First-principles data

Zr2AgAu (P4mm) / r²SCAN / average Bader volume of Zr 17.4 Å^3 / average Bader volume of Ag 20.3 Å^3 / average Bader volume of Au 23.5 Å^3
In7 Te1 (Fm-3m, No. 225) / r²SCAN / Re ε<sub>r</sub> at 633 nm wavelength -22 / imaginary dielectric function ε<sub>2</sub>(633 nm) 30
K4 La1 Se8 Tb3 (R-3m, No. 166) / r2SCAN+rVV10 / conduction-band effective mass 0.60 m_e
Ba1 Dy2 Mn1 O5 (Pnma, No. 62) / HSE (remark: 4f moments left out) / highest Mn on-site moment magnitude within atom-centered spheres 3.96 Bohr magnetons
Al1 Ni3 Sc3 (Cmcm, No. 63) / r²SCAN / interband ε<sub>2</sub> at 3 eV 12 / interband ε<sub>2</sub> at 5 eV 6.4
Cs4 Np1 S12 U3 (Im-3m, No. 229) / r2SCAN+rVV10 shifted to the HSE06 gap / RI (long-wavelength limit) 2.92 / high-frequency dielectric constant 8.50 / refractive index at 589 nm 2.56 / E<sub>onset</sub> (direct absorption, α = 1/μm) 1.42 eV / calculated onset–gap separation (E<sub>onset</sub> − E<sub>gap</sub>) 0.09 eV / E<sub>onset</sub> (direct absorption, α = 10/μm) 1.52 eV
Ag1 Ge3 Ni4 Y2 (P-4m2, No. 115) / r²SCAN / worst-axis ρ<sub>0λ</sub> 16.4 ×10⁻¹⁶ Ω m²
Ba2 In2 P1 Sb2 (P-1, No. 2) / r2SCAN+rVV10 / occupied Sb 5s band center relative to the Fermi level -9.07 eV / per-atom electron population of the occupied Sb(5p) states 3.8 / occupied Sb 5p band center relative to the Fermi level -2.37 eV / per-atom electron population of the occupied P(3p) states 4.4 / occupied P 3p band center relative to the Fermi level -2.35 eV
Ag3 Ge5 P6 (I-43m, No. 217) / r²SCAN / bulk modulus K 73 GPa
Ce4 O10 Th1 (I4/m, No. 87) / r²SCAN / m<sub>n</sub>* parallel to the (001) plane 17 m_e / electron effective mass along [001] 21 m_e
SrZrPt2Zn2 (P-3m1) / r²SCAN / unscreened intraband plasma energy 4.58 eV / lowest bare plasma energy over all polarisations 2.43 eV / lowest volume plasmon energy E<sub>p</sub> 12.28 eV / plasmonic FOM (−Re ε/Im ε) at 633 nm 0.06 / solar absorptance of an opaque sample 38 % / VLT (10 nm film) 34 %
CdMnI4 (C2/m) / r2SCAN+U+rVV10 / atomic volume 35.0 A^3/atom